When the (11-20) surface of SrCrF<sub>6</sub> (R-3m) (7.1-Å-thick slab) is calculated with MS0, the electron affinity (EA) is 7.1 eV.
We ran HSEsol+SOC on a 2D sheet of HBiSe<sub>2</sub>O<sub>6</sub> (Cc) (layer number N = 1) and found that its electron affinity (EA) is 2.8 eV.